| crystal | system | theory | remark | ¹⁷O C_Q [MHz] |
|---|---|---|---|---|
| amorphous InGaZnO4 of low density (5.53 g/cm³) | O atom (bonded to 1 In, 1 Ga and 1 Zn at 1.88 to 2.05 Å), defect-free, quenched sample 7 | LAK on r2SCAN geometries | such values missed their lab check; a learned potential made the glass; the sign means little, as η is near 1 | -4.38 |